With LAK on r2SCAN geometries, we obtain for an O atom (neighbours Ga at 1.84 Å (which has 4 O), Ga at 1.86 Å (4 O), Zn at 2.07 Å (5 O); H at 2.27 Å; 2.27 Å from the defect) at interstitial H (charge -1; as H on metal; nearest metals In at 1.8 Å, Ga at 1.9 Å, Ga at 2.5 Å, Ga at 2.8 Å and In at 3.8 Å) in amorphous InGaZnO4 (cooled at 3 K/ps) (remark: such values missed their lab check; a learned potential made the glass; usually not the lowest form at this charge; includes a lasting rearrangement of the glass) a ¹⁷O NMR quadrupolar coupling parameter C_Q of -3.48 MHz and an asymmetry parameter of the nuclear quadrupole interaction of 0.67.